Crystal  Space group  System  Functional  Remark  Result  lab value
Na2AlGaTe4 (sodium aluminum gallium telluride)  I-42m  -  DFT-PBEsol  doubtful  orientationally averaged electronic relative permittivity εr,∞ 9.117; polarization-averaged long-wavelength refractive index 3.019  -
La2Ag2O5 (lanthanum silver oxide)  C2/m  -  DFT-r2SCAN  -  distance from silver to the closest atom in its first coordination shell 2.072 Å; longest center-to-vertex distance in the Ag coordination polyhedron 2.133 Å  -
Zr3In2Si (zirconium indium silicide)  P4/mmm  -  DFT-r2SCAN  -  density 7.167 g/cc; average nearest-neighbor distance 2.974 Å; a-axis length 3.091 Å; lattice parameter c 12.89 Å; avg. NN distance at the Si site (12 neighbors) 2.934 Å  -
Cu2HgSiSeS2Te  Cm  -1.5% uniaxial strain along [100]  mTASK  -  computed min. direct gap 0.861 eV  -
Ge5C  P2_1  -  WC  -  electronic density of states near the Fermi level (within about 0.4 eV) 0.298 states/eV per atom  -
MgBi2O6 (magnesium bismuth oxide)  P4_2/mnm  -  PBE0-1/3  -  computed band gap 2.40 eV  band gap = 1.61 eV (trirutile)
weberite-type La3TaO7  -  +1% uniaxial strain parallel to [100]  DFT-PBEsol  -  lowest zone-centre optic mode frequency (negative when imaginary) -30.54 cm-1; orientationally averaged electronic relative permittivity εr,∞ 4.924; polarization-averaged long-wavelength refractive index 2.219  -
NbTaS3Se  P3m1  -  rVV10  -  electronic density of states near the Fermi level (within about 0.2 eV) 0.616 states/eV per atom; isotropic shear modulus μ (Hill approximation) 29.38 GPa; Hill Young's modulus EH 72.84 GPa; elastic constant C11 143.4 GPa; elastic constant C12 31.09 GPa; elastic constant C13 16.36 GPa  -